Calculations on Si(100)-(2×1), with one H on each dimer atom, after replacing 6.8 H per nm² by Br (1.18 nm² cell) with HSE06//r²SCAN+rVV10 (remark: r2SCAN+rVV10 missed its lab check on level shifts) yield a shift of the vacuum level from the unmodified surface (against the potential deep in the slab) of 0.91 eV. With HSE06//r²SCAN+rVV10, we obtain for a rearranged form of fluorinated monoclinic ZrO2(-111), with F, after replacing 2.3 O per nm² by 2 F each (1.33 nm² cell) (remark: a rebuilt layer, which a real surface needn't reach) a shift of the vacuum level from the unmodified surface (against the potential deep in the slab) of -0.33 eV. Calculations on the hydroxylated β-Ga₂O₃(010) surface (5.8 terminal OH nm⁻², 5.8 bridging OH nm⁻²) after substitution of Cl for 0.7 OH nm⁻² (1.37 nm² cell) with RPBE//r²SCAN+rVV10 yield a shift of the vacuum level from the unmodified surface (against the potential deep in the slab) of 0.32 eV. Calculations on α-cristobalite SiO₂(101) carrying 4.9 Q3 silanols per nm², with 1.2 OH per nm² exchanged for Cl (1.63 nm² cell) with RPBE//r²SCAN+rVV10 yield a shift of the vacuum level from the unmodified surface (against the potential deep in the slab) of 0.14 eV. Calculations on initially clean Ge(100)-p(2×2) with buckled dimers after adsorption of 15.6 F atoms per nm² (1.28 nm² cell) with r²SCAN+rVV10 (remark: a rebuilt layer, which a real surface needn't reach; this method missed its lab check on level shifts) yield a shift of the vacuum level from the unmodified surface (against the potential deep in the slab) of 2.60 eV. Calculations on restructured clean m-HfO₂(001) after adsorption of 5.7 HBr molecules per nm² (1.05 nm² cell) with RPBE//r²SCAN+rVV10 (remark: a rebuilt layer, which a real surface needn't reach) yield a shift of the vacuum level from the unmodified surface (against the potential deep in the slab) of 0.12 eV. With rev-vdW-DF2//r²SCAN+rVV10, we obtain for a rearranged form of amorphous InGaZnO4 with OH, after replacing 5.2 OH per nm² by F (1.16 nm² cell) (remark: one patch of a glass that a learned potential made) a shift of the vacuum level from the unmodified surface (against the potential deep in the slab) of 1.39 eV. Calculations on initially bare β-Si3N4(10-10), after adsorbing 2.3 HCl per nm² (1.32 nm² cell) with HSE06//r²SCAN+rVV10 (remark: a rebuilt layer, which a real surface needn't reach) yield a shift of the vacuum level from the unmodified surface (against the potential deep in the slab) of -0.42 eV.